{"formula": "CaNi2O3(O2)", "sg": "Pmmn", "case": "at 600 K", "xc": "r²SCAN+U", "lattice thermal conductivity [W/m·K]": 4.4, "phonon thermal conductivity of the isotopically pure crystal [W/m·K]": 4.5, "κ_lat (grain size 100 nm) [W/m·K]": 3.3, "lattice thermal diffusivity α_L [mm²/s]": 1.5, "isochoric heat capacity Cv [MJ/(m³ K)]": 2.98, "specific-heat-weighted anharmonic phonon linewidth in percent of frequency": 5.5}
{"formula": "tricobalt nitride", "sg": "P6322, No. 182", "case": "at T = 300 K", "xc": "DFT-r2SCAN", "remark": "metallic, and in good metals electrons carry most of the heat; the lattice part leaves out scattering by electrons, so may be too high", "a-axis phonon thermal conductivity κ_ph [W/m·K]": 9.1, "lattice contribution to the b-axis thermal conductivity [W/m·K]": 9.1, "lattice thermal conductivity along the c axis [W/m·K]": 12}
{"formula": "NaBaZrF7 (sodium barium zirconium fluoride)", "sg": "Pnma, No. 62", "case": "at T = 300 K", "xc": "DFT-r2SCAN", "a-axis phonon thermal conductivity κ_ph [W/m·K]": 1.2, "lattice contribution to the b-axis thermal conductivity [W/m·K]": 1.8, "lattice thermal conductivity along the c axis [W/m·K]": 0.94}
{"formula": "RbYO2", "sg": "R-3m", "case": "at 300 K", "xc": "DFT-r2SCAN", "lattice thermal conductivity [W/m·K]": 7.7, "phonon thermal conductivity of the isotopically pure crystal [W/m·K]": 7.8, "κ_lat (grain size 100 nm) [W/m·K]": 5.9, "lattice thermal diffusivity α_L [mm²/s]": 3.7, "isochoric heat capacity Cv [MJ/(m³ K)]": 2.11, "specific-heat-weighted anharmonic phonon linewidth in percent of frequency": 1.7}
{"formula": "GaCrSbO6", "sg": "P42nm, No. 102", "case": "at T = 600 K", "xc": "r²SCAN+U", "lattice thermal conductivity [W/m·K]": 7.4, "phonon thermal conductivity of the isotopically pure crystal [W/m·K]": 7.4, "κ_lat (grain size 100 nm) [W/m·K]": 5.6, "lattice thermal diffusivity α_L [mm²/s]": 2.0, "isochoric heat capacity Cv [MJ/(m³ K)]": 3.66, "specific-heat-weighted anharmonic phonon linewidth in percent of frequency": 3.0}
{"formula": "CaTi(BO3)2", "sg": "R-3, No. 148", "case": "at T = 600 K", "xc": "DFT-r2SCAN", "lattice thermal conductivity [W/m·K]": 4.6, "phonon thermal conductivity of the isotopically pure crystal [W/m·K]": 4.7, "κ_lat (grain size 100 nm) [W/m·K]": 3.9, "lattice thermal diffusivity α_L [mm²/s]": 1.4, "isochoric heat capacity Cv [MJ/(m³ K)]": 3.36, "specific-heat-weighted anharmonic phonon linewidth in percent of frequency": 3.2}
{"formula": "Tm2Ru2O7", "sg": "Fd-3m", "case": "at 600 K", "xc": "DFT-r2SCAN", "lattice thermal conductivity [W/m·K]": 2.4, "phonon thermal conductivity of the isotopically pure crystal [W/m·K]": 2.4, "κ_lat (grain size 100 nm) [W/m·K]": 1.9, "lattice thermal diffusivity α_L [mm²/s]": 0.72, "isochoric heat capacity Cv [MJ/(m³ K)]": 3.34, "specific-heat-weighted anharmonic phonon linewidth in percent of frequency": 6.9}
{"formula": "cubic nickel iodine boracite (Ni3B7O13I)", "case": "at T = 300 K", "xc": "r²SCAN+U", "lattice thermal conductivity [W/m·K]": 2.3, "phonon thermal conductivity of the isotopically pure crystal [W/m·K]": 2.4, "κ_lat (grain size 100 nm) [W/m·K]": 2.3, "lattice thermal diffusivity α_L [mm²/s]": 0.94, "isochoric heat capacity Cv [MJ/(m³ K)]": 2.48, "specific-heat-weighted anharmonic phonon linewidth in percent of frequency": 6.4}
{"formula": "Al2TeSe4", "sg": "I4/m, No. 87", "case": "at T = 300 K", "xc": "r²SCAN+rVV10", "lattice thermal conductivity [W/m·K]": 4.9, "phonon thermal conductivity of the isotopically pure crystal [W/m·K]": 5.0, "κ_lat (grain size 100 nm) [W/m·K]": 3.0, "lattice thermal diffusivity α_L [mm²/s]": 3.3, "isochoric heat capacity Cv [MJ/(m³ K)]": 1.48, "specific-heat-weighted anharmonic phonon linewidth in percent of frequency": 1.1}
{"formula": "Ba2ZnSbN", "sg": "P21/m, No. 11", "case": "at T = 600 K", "xc": "r²SCAN+rVV10", "a-axis phonon thermal conductivity κ_ph [W/m·K]": 1.0, "lattice contribution to the b-axis thermal conductivity [W/m·K]": 1.5, "lattice thermal conductivity along the c axis [W/m·K]": 0.83}
{"formula": "Sb2AsSe2", "sg": "C2/m, No. 12", "case": "at T = 300 K", "xc": "r²SCAN+rVV10", "a-axis phonon thermal conductivity κ_ph [W/m·K]": 0.79, "lattice contribution to the b-axis thermal conductivity [W/m·K]": 3.6, "lattice thermal conductivity along the c axis [W/m·K]": 1.0}
{"formula": "ordered Sr0.5Ca0.5SnO3", "sg": "Pmc21, No. 26", "case": "at T = 600 K", "xc": "DFT-r2SCAN", "lattice thermal conductivity [W/m·K]": 2.7, "phonon thermal conductivity of the isotopically pure crystal [W/m·K]": 2.7, "κ_lat (grain size 100 nm) [W/m·K]": 2.3, "lattice thermal diffusivity α_L [mm²/s]": 0.89, "isochoric heat capacity Cv [MJ/(m³ K)]": 3.03, "specific-heat-weighted anharmonic phonon linewidth in percent of frequency": 5.6}
{"formula": "Ca6HfO8", "sg": "Fm-3m", "case": "at 300 K", "xc": "DFT-r2SCAN", "lattice thermal conductivity [W/m·K]": 7.6, "phonon thermal conductivity of the isotopically pure crystal [W/m·K]": 7.6, "κ_lat (grain size 100 nm) [W/m·K]": 4.5, "lattice thermal diffusivity α_L [mm²/s]": 3.2, "isochoric heat capacity Cv [MJ/(m³ K)]": 2.36, "specific-heat-weighted anharmonic phonon linewidth in percent of frequency": 1.8}
{"formula": "monoclinic silver monoxide", "case": "at T = 300 K", "xc": "DFT-r2SCAN", "a-axis phonon thermal conductivity κ_ph [W/m·K]": 7.0, "lattice contribution to the b-axis thermal conductivity [W/m·K]": 5.3, "lattice thermal conductivity along the c axis [W/m·K]": 8.4}
{"formula": "barium cuprate", "sg": "Cmcm, No. 63", "case": "at T = 600 K", "xc": "DFT-r2SCAN", "lattice thermal conductivity [W/m·K]": 1.9, "phonon thermal conductivity of the isotopically pure crystal [W/m·K]": 1.9, "κ_lat (grain size 100 nm) [W/m·K]": 1.7, "lattice thermal diffusivity α_L [mm²/s]": 0.76, "isochoric heat capacity Cv [MJ/(m³ K)]": 2.46, "specific-heat-weighted anharmonic phonon linewidth in percent of frequency": 6.9}
{"formula": "aluminium oxide", "sg": "C2/m, No. 12", "case": "at T = 300 K", "lab value": "Al2O3 (sapphire (α), R-3c): thermal conductivity = 30 W/(m K) (300 K)", "xc": "DFT-r2SCAN", "lattice thermal conductivity [W/m·K]": 29, "phonon thermal conductivity of the isotopically pure crystal [W/m·K]": 29, "κ_lat (grain size 100 nm) [W/m·K]": 14, "lattice thermal diffusivity α_L [mm²/s]": 10, "isochoric heat capacity Cv [MJ/(m³ K)]": 2.86, "specific-heat-weighted anharmonic phonon linewidth in percent of frequency": 0.67}
{"formula": "CuZnP2O7", "sg": "P-1, No. 2", "case": "at T = 300 K", "xc": "DFT-r2SCAN", "a-axis phonon thermal conductivity κ_ph [W/m·K]": 5.4, "lattice contribution to the b-axis thermal conductivity [W/m·K]": 5.5, "lattice thermal conductivity along the c axis [W/m·K]": 3.2}
{"formula": "strontium orthostannate", "sg": "Pbam, No. 55", "case": "at T = 600 K", "xc": "DFT-r2SCAN", "lattice thermal conductivity [W/m·K]": 4.4, "phonon thermal conductivity of the isotopically pure crystal [W/m·K]": 4.4, "κ_lat (grain size 100 nm) [W/m·K]": 3.2, "lattice thermal diffusivity α_L [mm²/s]": 1.6, "isochoric heat capacity Cv [MJ/(m³ K)]": 2.66, "specific-heat-weighted anharmonic phonon linewidth in percent of frequency": 4.6}
{"formula": "MgZn2BeO4 (magnesium zinc beryllium oxide)", "sg": "I-42m, No. 121", "case": "at T = 600 K", "xc": "DFT-r2SCAN", "lattice thermal conductivity [W/m·K]": 12, "phonon thermal conductivity of the isotopically pure crystal [W/m·K]": 13, "κ_lat (grain size 100 nm) [W/m·K]": 8.6, "lattice thermal diffusivity α_L [mm²/s]": 3.4, "isochoric heat capacity Cv [MJ/(m³ K)]": 3.65, "specific-heat-weighted anharmonic phonon linewidth in percent of frequency": 1.9}
{"formula": "MgRu2O6 (magnesium ruthenium oxide)", "sg": "P42/mnm, No. 136", "case": "at T = 300 K", "xc": "DFT-r2SCAN", "lattice thermal conductivity [W/m·K]": 21, "phonon thermal conductivity of the isotopically pure crystal [W/m·K]": 21, "κ_lat (grain size 100 nm) [W/m·K]": 11, "lattice thermal diffusivity α_L [mm²/s]": 7.2, "isochoric heat capacity Cv [MJ/(m³ K)]": 2.85, "specific-heat-weighted anharmonic phonon linewidth in percent of frequency": 1.1}
{"formula": "ordered Ba0.5Sr0.5S", "sg": "P4/nmm, No. 129", "case": "at T = 300 K", "xc": "r²SCAN+rVV10", "a-axis phonon thermal conductivity κ_ph [W/m·K]": 6.0, "lattice contribution to the b-axis thermal conductivity [W/m·K]": 6.0, "lattice thermal conductivity along the c axis [W/m·K]": 4.0}
{"formula": "Sr3Mg2Cu2As4 (strontium magnesium copper arsenide)", "sg": "P-3m1, No. 164", "case": "at T = 600 K", "xc": "DFT-r2SCAN", "lattice thermal conductivity [W/m·K]": 2.0, "phonon thermal conductivity of the isotopically pure crystal [W/m·K]": 2.0, "κ_lat (grain size 100 nm) [W/m·K]": 1.6, "lattice thermal diffusivity α_L [mm²/s]": 1.1, "isochoric heat capacity Cv [MJ/(m³ K)]": 1.74, "specific-heat-weighted anharmonic phonon linewidth in percent of frequency": 3.2}
{"formula": "La2CoGeO6", "sg": "P21/c", "case": "at 600 K", "xc": "r²SCAN+U", "a-axis phonon thermal conductivity κ_ph [W/m·K]": 2.7, "lattice contribution to the b-axis thermal conductivity [W/m·K]": 2.2, "lattice thermal conductivity along the c axis [W/m·K]": 2.4}
{"formula": "Ba6Sc2W3O18", "sg": "R-3m", "case": "at 600 K", "xc": "DFT-r2SCAN", "a-axis phonon thermal conductivity κ_ph [W/m·K]": 2.1, "lattice contribution to the b-axis thermal conductivity [W/m·K]": 2.1, "lattice thermal conductivity along the c axis [W/m·K]": 1.7}
{"formula": "AlCrO3 (aluminum chromium oxide)", "sg": "R-3, No. 148", "case": "at T = 600 K", "xc": "r²SCAN+U", "lattice thermal conductivity [W/m·K]": 14, "phonon thermal conductivity of the isotopically pure crystal [W/m·K]": 14, "κ_lat (grain size 100 nm) [W/m·K]": 9.7, "lattice thermal diffusivity α_L [mm²/s]": 3.4, "isochoric heat capacity Cv [MJ/(m³ K)]": 4.07, "specific-heat-weighted anharmonic phonon linewidth in percent of frequency": 1.5}
{"formula": "SrBr2", "sg": "Pnma", "case": "at 300 K", "xc": "r²SCAN+rVV10", "a-axis phonon thermal conductivity κ_ph [W/m·K]": 1.4, "lattice contribution to the b-axis thermal conductivity [W/m·K]": 1.7, "lattice thermal conductivity along the c axis [W/m·K]": 1.6}
{"formula": "Na2CaV4O12", "sg": "P4/nbm", "case": "at 300 K", "xc": "DFT-r2SCAN", "a-axis phonon thermal conductivity κ_ph [W/m·K]": 2.1, "lattice contribution to the b-axis thermal conductivity [W/m·K]": 2.1, "lattice thermal conductivity along the c axis [W/m·K]": 2.1}
{"formula": "CaTaSbO6", "sg": "P-31c, No. 163", "case": "at T = 300 K", "xc": "DFT-r2SCAN", "lattice thermal conductivity [W/m·K]": 6.4, "phonon thermal conductivity of the isotopically pure crystal [W/m·K]": 6.4, "κ_lat (grain size 100 nm) [W/m·K]": 4.2, "lattice thermal diffusivity α_L [mm²/s]": 2.8, "isochoric heat capacity Cv [MJ/(m³ K)]": 2.31, "specific-heat-weighted anharmonic phonon linewidth in percent of frequency": 1.6}
{"formula": "V2Co2GaSb (vanadium cobalt gallium antimonide)", "sg": "I-42d, No. 122", "case": "at T = 600 K", "xc": "DFT-r2SCAN", "a-axis phonon thermal conductivity κ_ph [W/m·K]": 7.9, "lattice contribution to the b-axis thermal conductivity [W/m·K]": 7.9, "lattice thermal conductivity along the c axis [W/m·K]": 6.7}
{"formula": "Zn2GaO2N", "sg": "Cmc21, No. 36", "case": "at T = 300 K", "xc": "DFT-r2SCAN", "a-axis phonon thermal conductivity κ_ph [W/m·K]": 33, "lattice contribution to the b-axis thermal conductivity [W/m·K]": 37, "lattice thermal conductivity along the c axis [W/m·K]": 40}
{"formula": "DyMoB4 (dysprosium molybdenum boride)", "sg": "Pbam, No. 55", "case": "at T = 600 K", "xc": "DFT-r2SCAN", "a-axis phonon thermal conductivity κ_ph [W/m·K]": 12, "lattice contribution to the b-axis thermal conductivity [W/m·K]": 11, "lattice thermal conductivity along the c axis [W/m·K]": 15}
{"formula": "Hf2TiNi2Pd2As4", "sg": "Pm, No. 6", "case": "at T = 600 K", "xc": "DFT-r2SCAN", "remark": "metallic, and in good metals electrons carry most of the heat; the lattice part leaves out scattering by electrons, so may be too high", "a-axis phonon thermal conductivity κ_ph [W/m·K]": 1.8, "lattice contribution to the b-axis thermal conductivity [W/m·K]": 2.5, "lattice thermal conductivity along the c axis [W/m·K]": 2.2}